Computed values

CoRhPd (P3m1); r2SCAN meta-GGA; total magnetic moment per atom 1.09 μB/atom
monoclinic Tl3CeSb2Te6 (No. 12); r2SCAN+rVV10; total magnetic moment per atom 0.00 μB/atom